Formula & Symmetry & System & Theory & Remark & Result \\
\hline
reaction Hf(MeCp)2* + H* → Hf(MeCp)* + MeCpH* on Si-terminated HfSi(210) (axes b < c < a) & - & MeCpH: 1-methylcyclopentadiene & harmonic transition-state theory on rev-vdW-DF2 & this method missed its lab check on barriers; only an estimate, as no saddle converged & log10 of the backward rate constant in s⁻¹ (300 °C, per site at unit coverages) 11.9 \\
cubic ordered AlSb0.125As0.875 & F-43m & P_Sb, ordered alloy & r2SCAN & - & Bader charge of the P atom (defect charge 0) -2.22 e \\
otherwise hydrogen-covered silicon (110) surface & - & reaction SiH3Cl(g) → SiH3* + Cl* (dissociative adsorption) at two top atoms that face each other across a trough (bare Si and bare Si), 1.25 nm² surface cell & transition-state theory on r2SCAN+rVV10 & this method missed its lab check on barriers & log10 of the rate of crossing the barrier in s⁻¹ (from the gas at 1 Torr, per free site, 400 °C) 0.9; log10 of the rate of crossing the barrier in s⁻¹ (from the gas at 1 Torr, per free site, 600 °C) 1.4; log10 of the rate of crossing the barrier in s⁻¹ (from the gas at 1 Torr, per free site, 800 °C) 1.8; log10 of the rate of crossing the barrier in s⁻¹ (from the gas at 1 Torr, per free site, 1000 °C) 2.0; log10 of the rate constant of crossing the barrier in s⁻¹ (from the adsorbed state, 400 °C) 9.1; log10 of the rate constant of crossing the barrier in s⁻¹ (from the adsorbed state, 600 °C) 9.8 \\
Rh(Me-amd)(CO)2* -> Rh(CH3NC(CH3)NCH2)(CO)2* + H* on Rh(111) with 6.4×10¹⁴ CH3 cm⁻² preadsorbed & - & 1.57 nm² cell, Me-amd: N,N'-dimethylacetamidinate & harmonic transition-state theory on optB88-vdW//rev-vdW-DF2 & the same calculation in rev-vdW-DF2 missed its lab check on clean surfaces' barriers; any barrier to entering the layer is left out; may be too fast, as any rise to the separated fragments isn't counted & log10 of the reaction probability per collision from the gas (300 °C, if the layer doesn't block it) 0.0 \\
amorphous HfO2/amorphous Al2O3 heterostructure & - & O atom (bonded to 3 Al at 1.73 to 1.87 Å; 4.8 Å from the defect's centre; 4.2 Å into the amorphous Al2O3 from the interface) at an O vacancy (charge 0; 3.1 Å into the amorphous Al2O3 from the interface) in a stack & HSE06 ΔSCF & atoms' shifts narrowly missed their lab check; one small model of the interface & core-level O 1s binding-energy shift (relative to the same atom without the defect) -0.08 eV \\
1st TS for Mo-O cleavage with HF2⁻(aq) as the etching species and the MoO2(OH)-OMoO2OH cluster standing in for MoO3 & - & 2 further explicit waters, etchant at 1 mol/L, a path on which the metal first binds the new group; at this point: Mo-F forms & ωB97M-V/SMD//B3LYP-D4 & - & Mo-O Wiberg bond order (bond to the leaving group) 0.94; intrinsic atomic orbital charge on the central Mo 1.92 e; intrinsic atomic orbital charge on the leaving O -0.81 e; Mo-F Wiberg bond order (forming bond) 0.04 \\
TiN(111) with a full NH adlayer extending the nitrogen sublattice & - & Cl atom (bonded to Al; accepting 2 H bonds from N; one of 3 alike) of intact adsorbed AlCl3, 1.08 nm⁻² coverage & r2SCAN ΔSCF on r2SCAN+rVV10 geometries & not checked against measurements; an idealized termination; a bond of the surface opens & core-level Cl 2p3/2 binding-energy shift (relative to Cl bonded to Al in gaseous AlCl3, after adding the adsorbate-free surface's work function) -4.81 eV; initial-state part of the Cl 2p3/2 shift (relative to Cl bonded to Al in gaseous AlCl3, after adding the adsorbate-free surface's work function) -2.98 eV; final-state (screening) part of the Cl 2p3/2 shift (relative to Cl bonded to Al in gaseous AlCl3, after adding the adsorbate-free surface's work function) -1.83 eV \\
indium zinc oxide (amorphous, 5 In per 1 Zn) & - & O atom (neighbours Zn at 1.86 Å (which has 3 O), In at 2.07 Å (5 O), In at 2.13 Å (5 O); 2.74 Å from the defect) at interstitial H (charge 0; as H on metal; nearest metals Zn at 1.8 Å, In at 2.2 Å, In at 2.8 Å, In at 3.0 Å and Zn at 3.1 Å) & r2SCAN & a learned potential made the glass; the structure isn't a minimum in HSE06; this form is never the stable one in HSE06 & net s spin on the atom (in its PAW sphere) 0.001 electrons; net p spin on the atom (in its PAW sphere) 0.047 electrons \\
ZnSe:As (F-43m, N_As = 6.9×10²⁰ cm⁻³, 3.12% of Se sites) & - & neutral dopants in a periodic supercell, undoped r2SCAN lattice parameters, without SOC & LAK on r2SCAN geometries & not checked against measurements & shift on doping of the lowest level into which the valence band edge splits (minority spin) -0.336 eV; spectral weight of the lowest level into which the valence band edge splits (minority spin) 24 %; shift on doping of the second-lowest level into which the valence band edge splits (minority spin) 0.226 eV; spectral weight of the second-lowest level into which the valence band edge splits (minority spin) 75 % \\
indium gallium oxide (amorphous, 1 In per 2 Ga) & - & Ga atom (bonded to 4 O; 3.38 Å from the defect) at interstitial H (charge +1; as a hydroxyl; nearest metals Ga at 2.2 Å, Ga at 2.4 Å, Ga at 2.5 Å, In at 2.9 Å and Ga at 3.3 Å) & r2SCAN & not checked against measurements; a learned potential made the glass; without the cell's charged background, about 0.2 eV higher per unit of positive charge; with the core hole its sign may differ & initial-state Ga 1s binding-energy shift (relative to its element's mean in the defect-free film) 0.01 eV; initial-state Ga 1s binding-energy shift (relative to the same atom without the defect) 0.02 eV \\
decomposition of NH3* to NH2* + H* over Ir(111) in the presence of coadsorbed cyclopentadienyl (Cp) at 1.9 nm⁻² & - & surface cell area 1.61 nm² & optB88-vdW//rev-vdW-DF2 & the same calculation in rev-vdW-DF2 missed its lab check on clean surfaces' barriers; the layer has a lower arrangement that the search missed; the clean surface's cell may differ in width & energy of the transition state less that on the clean surface, both relative to the gas 0.16 eV \\
C & Fd-3m & Si on C's site next to interstitial H, net spin 0 μB at charge +1 and 1 μB at charge 0, in a metastable form at charge +1 & HISS & the pair isn't bound at some charges; this method missed its lab check & transition level above valence band (+1/0) 2.21 eV; transition level below conduction band (+1/0) 3.81 eV \\
breaking of the Ge-O bond by HF(aq) in germanium silicate modeled as the cluster GeF3-OSi(OH)3 & - & explicit solvation by 3 further H2O, 1 mol dm⁻³ etchant, by an associative mechanism & PBE0-D3(BJ)/SMD//B3LYP-D4 & this method missed its lab check; the change with temperature is unreliable & log10 of the Eyring rate per bond in s⁻¹ (80 °C, 1 mol/L of etchant) 7.0 \\
monoclinic Ga2O3 & - & H_i–Ca_Ga complex, charge +1, spin 1/2, on the Ga site with 6 O at a mean 2.00 Å, about C1 symmetry, nucleus: Ga with 4 O at 1.80 to 1.90 Å, 1.9 Å from the atom with the most spin & r2SCAN on HSE06 geometries & - & quadrupole coupling eQVzz/h of ⁶⁹Ga 31.0 MHz; net spin on the atom (in its Voronoi cell) -0.005 electrons \\
HfS2 (P-3m1) with N on 2.08% of the S sites (6.2×10²⁰ cm⁻³) & - & bulk layered crystal, periodic array of neutral dopants, at the undoped r2SCAN+rVV10 lattice, no spin-orbit coupling & TASK on r2SCAN+rVV10 geometries & not checked against measurements & Fermi level below the valence band edge (undoped host with as many holes in jellium) 0.113 eV \\
•As≡Ga3 dangling bond with an added F, near the interface of HfO2 on GaAs(110) & - & 0.9 Å into the GaAs from interface 1, its upper (110) face against HfO2 & HISS & one site in one model; one charge is only metastable; a lower structure may be missing; the passivant doesn't stay bonded at the defect; the defect moves or rebonds away from this site; the same calculation in HSE06 missed its lab check & transition level above valence band of GaAs (-1/-2) -0.06 eV \\
non-crystalline In–Ga–Zn oxide with [In]:[Ga]:[Zn] = 1:3:6 & - & Zn atom (bonded to 3 O at 1.85 to 1.90 Å), non-defective cell, melt-quench realization 8 & r2SCAN & such values missed their lab check; a learned potential made the glass & quadrupole coupling C_Q of ⁶⁷Zn 59.1 MHz; field-gradient asymmetry η 0.14 \\
metathesis reaction GeH3CH2CH3 + Zn(C2H5)2 → GeH2(CH2CH3)2 + ZnH(C2H5) in the gas phase & - & - & r2SCAN-D4//ωB97X-D3(BJ) & not checked against measurements & reaction enthalpy at 298 K -11.3 kJ/mol \\
BP:Ge (F-43m, N_Ge = 6.7×10²⁰ cm⁻³, 1.56% of P sites) & - & neutral dopants in a periodic supercell, undoped r2SCAN lattice parameters, without SOC & TASK on r2SCAN geometries & not checked against measurements & number of free holes per dopant 1 \\
amorphous phase of GeSe2 & - & one H2O molecule, closest guest–host pair H···Se at 2.38 Å, in one cell's bottleneck centred 2.47 Å from the nearest atom of the glass without the guest & r2SCAN on r2SCAN+rVV10 geometries & not checked against measurements; a learned potential made the glass; bonds of the glass change; a lower path may be missing; the top is approximate, as no saddle converged & barrier to permeation (highest point of the easiest path through the glass, relative to the free gas) 0.29 eV; barrier to diffusion (highest point of the easiest path through the glass, relative to the lowest site) 0.62 eV \\
amorphous Ga-Zn oxide (Ga:Zn = 2:1) & - & nearest metal to an H on metal at an O vacancy holding two H (charge +2) & HSE06 on r2SCAN geometries & such values missed their lab check; a learned potential made the glass; most sites include a lasting rearrangement of the glass & size of the quadrupole coupling C_Q of ⁷¹Ga (mean over 7 sites where that is Ga) 18.4 MHz; size of the quadrupole coupling C_Q of ⁷¹Ga (lowest of 7 sites where that is Ga) 10.1 MHz; size of the quadrupole coupling C_Q of ⁷¹Ga (highest of 7 sites where that is Ga) 26.0 MHz; scatter (1σ) of the size of the quadrupole coupling C_Q of ⁷¹Ga (over 7 sites where that is Ga) 6.7 MHz; size of the quadrupole coupling C_Q of ⁷¹Ga (mean over the 4 sites where it's bonded to 3 O and 1 H) 19.9 MHz; size of the quadrupole coupling C_Q of ⁷¹Ga (mean over the 3 sites where it's bonded to 4 O and 1 H) 16.4 MHz \\
amorphous Ga-Zn oxide (Ga:Zn = 5:1) & - & H atom (neighbours Ga at 1.69 Å (which has 4 O), Ga at 1.87 Å (3 O); nearest O at 2.54 and 2.59 Å) at an O vacancy holding two H (charge 0; as two H on metals; the missing O was bonded to 2 Ga and 1 Zn; nearest metals Ga at 1.7 Å, Ga at 1.9 Å, Zn at 2.0 Å, Ga at 3.0 Å and Ga at 3.2 Å) & LAK on r2SCAN geometries & such values missed their lab check, which had only other elements; a learned potential made the glass & quadrupole coupling C_Q of ²H 0.060 MHz; field-gradient asymmetry η 0.18 \\
HfO2 on Si(001) with a nitrided SiO2 interfacial layer & - & Si atom (bonded to 1 F at 1.60 Å, 1 O at 1.64 Å and 2 Si at 2.35 Å; bonded to the added F; 0.5 Å into the Si from the Si/SiO2 interface at the channel's lower face) at a Si dangling bond (backed by two Si and one O) with added F (charge 0; 0.2 Å into the amorphous SiO2 from the Si/SiO2 interface at the channel's lower face) in a stack & HSE06 & one small model of the interface & intrinsic-atomic-orbital (IAO) charge of Si (ground state) 1.15 e \\
inward diffusion of B at the Ni/Si-terminated NiSi(111) surface & - & axes b < a < c, 1.3 B atoms/nm², from its most stable site up to 2.15 Å deep to that 2.15 to 4.3 Å deep & rev-vdW-DF2 & not checked against measurements; the saddle leads to a state with a displaced host atom; not the effective barrier, as the route passes a lower minimum that would trap the atom & energy of the saddle point relative to the starting site (without zero-point energy) 1.11 eV \\
a Si dangling bond (backed by three Si) near the interface of SiO2 on Si0.75Ge0.25(001) strained to Si & - & 0.8 Å into the Si0.75Ge0.25 from interface 2, total charge +1, reaction: Si-H → bare Si + H on a nearby anion & HSE06 & one path at one site in one model; this method missed its lab check & energy of the final state relative to the neutral passivated site alone and a hole at the valence edge of Si0.75Ge0.25 2.18 eV \\
aqueous deprotonation reaction [Ba(C2H3O2)(H2O)8]⁺ → [Ba(C2H3O2)(OH)(H2O)4] + H⁺ + 3 H2O & - & ligand, in any protonation state: acetate & ωB97M-V/SMD//B3LYP-D4 with no outer waters and a literature proton hydration energy & this method missed its lab check; the method's mean absolute error on like measurements is 4.1 log units & pKa at 25 °C 16.4; standard Gibbs energy of reaction at 25 °C 93.7 kJ/mol \\
w-AlN & - & C_N–B_Al complex, charge state -1, Cs symmetry & PBEsol at r2SCAN's lattice & - & bond length B-C (at the defect) 1.636 Å \\
amorphous In-Ga oxide (In:Ga = 1:1) & - & O atom (bonded to 1 In and 2 Ga; 3.58 Å from the defect) at an O vacancy (charge +2; the missing O was bonded to 1 In and 2 Ga; nearest metals Ga at 1.8 Å, In at 1.9 Å, Ga at 2.9 Å, Ga at 3.2 Å and In at 3.7 Å) & r2SCAN & not checked against measurements; a learned potential made the glass; without the cell's charged background, about 0.2 eV higher per unit of positive charge; with the core hole its sign may differ & initial-state O 1s binding-energy shift (relative to its element's mean in the defect-free film) 0.44 eV; initial-state O 1s binding-energy shift (relative to the same atom without the defect) 0.01 eV \\
polar orthorhombic HfO2 (space group Pca2_1) with 6.25% of the cations replaced by Sc and 6.25% by V & - & fully relaxed, one Hf28Sc2V2O64 special quasirandom structure (SQS), single-domain, x_1 along the long axis and x_3 along P, with P referenced to fluorite & HSE06 & not checked against measurements; uncertain, as one strain is very soft & piezoelectric constant d33 -2.7 pm/V; piezoelectric constant d31 -9.7 pm/V; piezoelectric constant d32 -1.6 pm/V; piezoelectric constant d15 -13.4 pm/V; piezoelectric constant d24 3.6 pm/V \\
aqueous cleavage of the Si-O bond of Si(OH)3-OAs(OH)2 (a cluster model of arsenic-doped oxide) by water (helped by NH3) & - & microsolvated by 3 extra waters, 1 mol/L etchant, associative route, not the most favorable path found & r2SCAN-D4/SMD//B3LYP-D4 & this method missed its lab check & Gibbs energy barrier at 25 °C (largest rise from the reactants or any minimum reached first) 57.3 kJ/mol \\
zincblende GaAs & F-43m & Bi_Ga, lowest-energy configuration for each charge state & r2SCAN & - & isotropic principal value of the elastic dipole (positive if it expands the crystal) (charge +2, Fermi level at the valence band top) 9.9 eV \\
4H-SiC & - & P_Si–Ge_Si complex, 4H, charge +1, sites Si[4 C, 1.89–1.90 Å] and Si[4 C, 1.88–1.89 Å] & r2SCAN & such values missed their lab check & initial-state Si 2p binding-energy shift from the perfect crystal (mean over 2 atoms 3.4 Å from the defect's centre) 0.49 eV; initial-state Si 2p binding-energy shift from the perfect crystal (mean over 2 atoms 4.1 Å from the defect's centre) 0.47 eV; initial-state Si 2p binding-energy shift from the perfect crystal (one atom 4.6 Å from the defect's centre) 0.44 eV \\